Computed values

formula & space group & case & functional & result \\
\hline
tetragonal Au$_3$Li$_2$Ce & P4/mmm & - & r2SCAN meta-GGA & computed band gap 0.00 eV \\
tetragonal cadmium diarsenide (CdAs$_2$) & I4$_1$22 & biaxially strained by +1% in the (110) plane & mBEEF & median optical excitation energy 3.303 eV; strain energy per atom 1.124 meV atom⁻¹; half-trace of the in-plane stress tensor (compression negative) 0.936 GPa \\